{"formula": "molybdenum", "sg": "Im-3m, cubic", "case": "substitutional-interstitial Al-H pair (Al on the Mo site), 1.81 Å pair in a 108-site cell, 2 host atoms common to both first shells, H–Mo coordination number 3", "xc": "DFT-r2SCAN", "shortest H-Mo distance [Å]": 1.84}